Computed values

compound & symmetry & system & method & result \\
\hline
tetragonal Mg2Ru2Sn & P4/mbm & - & MACE-MPA-0 (machine-learned potential) & frequency of the lowest Γ-point optical mode (negative values denote imaginary frequencies) 69.79 cm^-1 \\
orthorhombic Pt3Ni & Pmmm & (110) facet, 6.6 Å film & HSE06 & theoretical electronic band gap 0.00 eV \\
Ba4PbAt4 & - & film with its surfaces parallel to the (001) planes, about 11 Å thick (on the ordered crystal's own axes), with Br for the outermost At & WC & ionization energy 3.04 eV \\
monoclinic NaAlSe2 & C2/m & (001) facet, 11.3 Å film & HSE06 & γ_surf 0.45 J/m^2 \\
trigonal GeSiC & P-3m1 & neutral vacant C site, 24-atom cell & r2SCAN & density of states within about 0.4 eV of the Fermi energy 0.143 states/eV per atom \\
cubic Sr2HgGe & Fm-3m & (110) facet, 8.2 Å film & AM05 & theoretical electronic band gap 0.00 eV \\
rhombohedral Sb2S2Te & R-3m & isolated sheet, 3 layers & rMS-RPBEl & electron affinity 4.65 eV \\
tetragonal Sc2Zr2BiAs & I4mm & - & LDA & density of states within about 0.4 eV of the Fermi energy 0.878 states/eV per atom \\
Nb2Cu & - & film with its surfaces parallel to the (001) planes, about 9 Å thick & LDA & density of states within about 0.2 eV of the Fermi energy 1.083 states/eV per atom \\
orthorhombic Zr5C4N & Immm & - & LDA & density of states within about 0.2 eV of the Fermi energy 0.179 states/eV per atom \\
tetragonal CaRuRhC2 & I-4m2 & (100) facet, 11.1 Å film & HSE06 & density of states within about 0.2 eV of the Fermi energy 0.193 states/eV per atom \\
tetragonal MgAg2GeS4 & I-4 & Sn substitutional on Ge, 1 in 5 & r2SCAN & energy of substitution -0.09 eV \\